Computed values

## GeW2O7 in P21
r2SCAN+U+rVV10 results
formation energy from the elements: -2.03 eV per atom

## CoPd5Si2 in P-1, No. 2
DFT (r2SCAN) results
rigidity modulus: 28 GPa
modulus of elasticity: 81 GPa